Simulation summary

Q: What does r2SCAN give for tetragonal La10Sn4O3 (I4/mmm, No. 139)?
A: The energy of formation is -1.59 eV/atom.

Q: What does r2SCAN give for orthorhombic La3Ni3Cu (Cmcm, No. 63)?
A: The net moment is 0.00 μB/atom.

Task: estimate the r2SCAN result for a (100) slab of tetragonal NbBO4 (I4_1/amd, No. 141) (on: anion).
Answer: adsorption energy of H on an anion -0.02 eV

Task: estimate the r²SCAN+U with 0.4 eV on Ni result for rhombohedral CsNiAsO4 (R-3, No. 148) (u: Ni 0.4).
Answer: overpotential of oxygen evolution 1.10 V, free energy of the step from OH to O 2.33 eV and free energy of adsorbed OH 0.82 eV

Task: estimate the r2SCAN result for the (130) surface of Hf4GaC2 (Cmcm).
Answer: adsorption energy of whole H2O in r2SCAN -1.03 eV

Task: estimate the r2SCAN result for GdCo2B2 (I4/mmm).
Answer: bulk modulus 152 GPa

Q: What does HSE06+D3 give for (NSF3)15(PSF3) (Cm)?
A: The energy of formation is -0.85 eV/atom.

Task: estimate the r²SCAN+rVV10 result for Ag2HgGeS4 (Pc).
Answer: density 5.63 g/cm³, energy above competing phases -6 meV/atom and cohesive energy 3.22 eV/atom
Experiment gives Ag2HgGeS4 (orthorhombic) a density of 5.629 g/cm³ (calculated from X-ray cell).

Task: estimate the HSE06 result for orthorhombic Cd2MnO4 (Pbam, No. 55).
Answer: computed band gap 2.55 eV

Task: estimate the r²SCAN+rVV10 result for a (010) slab of orthorhombic Cd4Te3Se (Pmm2, No. 25).
Answer: semilocal electron affinity 4.40 eV and semilocal ionisation energy 5.46 eV

Task: estimate the r2SCAN result for cubic La3AsS3 (P2_13, No. 198).
Answer: density 5.59 g/cm³, energy above competing phases 1 meV/atom and cohesive energy 5.68 eV/atom

Q: What does HSE06 give for orthorhombic TiP2S6 (Fdd2, No. 43)?
A: The computed band gap is 2.39 eV.

Task: estimate the r2SCAN result for the (041) surface of YVB4 (Pbam).
Answer: surface energy 2.53 J/m2

Task: estimate the r2SCAN result for orthorhombic BaCaSn (Pnma, No. 62).
Answer: computed least direct gap 0.54 eV

Q: What does r2SCAN give for trigonal Cs2Ga2Sb2O7 (P-3m1, No. 164)?
A: The density is 4.74 g/cm³, the energy above competing phases is -38 meV/atom and the cohesive energy is 4.31 eV/atom.

Task: estimate the r2SCAN result for O at an interstitial site in monoclinic Hf5ZrN5 (C2/m, No. 12).
Answer: change of the cell's net moment with one O atom added 0.00 μB

Q: What does GW (G₀W₀@r²SCAN) give for zinc-blende ZnS (F-43m) (start: r²SCAN)?
A: The computed band gap is 3.73 eV.
Measurements on it find a band gap of 3.6 eV (sphalerite, at Γ).

Q: What does r2SCAN give for a (101) slab of tetragonal Zr3S (P4_2/n, No. 86)?
A: The surface energy is 1.63 J/m2.

Task: estimate the RPBE result for a (0001) slab of hexagonal CrNb4S8 (P6_3/mmc, No. 194).
Answer: adsorption energy of O by RPBE -0.44 eV, adsorption energy of CO by RPBE -1.23 eV and adsorption energy of O less that of CO by RPBE 0.79 eV

Q: What does r²SCAN+rVV10 give for trigonal iron thiogallate?
A: The exfoliation energy is 16.6 meV/Å².

Q: What does RPBE give for a (001) slab of orthorhombic Ti10Ga3Sb3 (Fmm2, No. 42) (slab: large)?
A: The adsorption energy of H by RPBE is -1.07 eV, the adsorption energy of N by RPBE is -2.86 eV and the adsorption energy of H less that of N by RPBE is 1.79 eV.

Task: estimate the band alignment in G0W0 (on r²SCAN's bands) result for the (10-10) surface of MgZn4Te5 (P3m1).
Answer: ionisation energy by G0W0 6.33 eV, electron affinity by G0W0 3.72 eV, margin for making hydrogen at pH 7 by G0W0 0.30 eV, margin for making oxygen at pH 7 by G0W0 1.08 eV and limiting margin for splitting neutral water by G0W0 at the most stable face 0.30 eV

Task: estimate the r²SCAN+rVV10, with faces that a learned potential relaxed and DFT didn't result for monoclinic Ga6SnTe10 (C2, No. 5).
Answer: formation energy of a 5 nm particle, from slabs that a learned potential relaxed and DFT didn't -0.274 eV per atom

Q: What does PBEsol give for a (10-12) slab of Nb4AlC3 MAX phase?
A: The surface energy is 2.53 J/m2.

Task: estimate the r2SCAN result for tetragonal Na4NpSe5 (I4/m, No. 87).
Answer: shear modulus 16 GPa and Young's modulus 40 GPa

Task: estimate the r2SCAN result for Rh10GeAs4 (R-3m).
Answer: volume 15.4 Å³/atom

Task: estimate the r2SCAN result for trigonal SnSb2Te3 (P3m1, No. 156).
Answer: volume 33.1 Å³/atom

Task: estimate the r2SCAN result for triclinic Ba24FeZr5O36 (P1, No. 1).
Answer: shear modulus 38 GPa and Young's modulus 98 GPa

Q: What does the study of adsorption in BEEF-vdW (on RPBE's structures) give for the (210) surface of PrMgRh (Pnma)?
A: The spread of the adsorption energy of H over BEEF-vdW's ensemble is 0.06 eV, the spread of the adsorption energy of CO over BEEF-vdW's ensemble is 0.21 eV and the spread of the adsorption energy of H less that of CO over BEEF-vdW's ensemble is 0.19 eV.

Task: estimate the r²SCAN+rVV10 result for tetragonal Sr2NiH5 (I4mm, No. 107).
Answer: shear modulus 33 GPa and Young's modulus 81 GPa

Task: estimate the r2SCAN result for tetragonal AgMg2AlS4 (I-42m, No. 121).
Answer: electronic permittivity by r2SCAN 4.46

Task: estimate the PBEsol result for orthorhombic Zr36CrGe17N18 (Amm2, No. 38).
Answer: volume 15.5 Å³/atom